Simulation summary

monoclinic gallium oxide, K replacing Ga, 6-fold O-coordinated Ga site, mean distance 2.00 Å, total magnetic moment 1 μB for q = +1 and 0 μB for q = 0 by HSE06 (remark: the same atoms are lower as another defect) => mass-weighted atomic displacement between the relaxed +1 and 0 charge states 2.53 amu^½ Å, ΔR_max between charge states +1 and 0 0.17 Å
silicon, complex of a Bi substitutional and the Si self-interstitial, net magnetization 1 μB (q = 0), 0 μB (q = -1) by HISS (remark: it has rearranged away from the named sites) => mass-weighted atomic displacement between the relaxed 0 and -1 charge states 0.89 amu^½ Å, ΔR_max between charge states 0 and -1 0.06 Å
oxygen interstitial near the heterointerface of an amorphous Al2O3 film on amorphous SiO2, interface 1, 3.4 Å into a-Al2O3, charge +1: bonded to 1 O + 1 Si, charge -2: bonded to 2 Si by HSE06 (remark: one site in one model; includes a wider rearrangement of the stack; the defect moves or rebonds away from this site; not converged with the cell's size; an unsure charge correction; this method missed its lab check; includes rebonding) => ΔQ between the relaxed geometries of charge states 0 and -2 22.7 amu^½ Å
monoclinic ZrO2 in P21/c, Tc on Zr's site, net spin 3 μB at charge 0 and 2 μB at charge -1 by DD-r2SCAN => mass-weighted atomic displacement between the relaxed 0 and -1 charge states 1.26 amu^½ Å, ΔR_max between charge states 0 and -1 0.13 Å